Computed values

r2SCAN run on Zr2RuO6 (space group No. 29) finished: max. atomic moment = 0.98 μB, net magnetization = 0.00 T, energetic preference for ferromagnetism over the lowest-lying alternative ordering = -49.1 meV per magnetic atom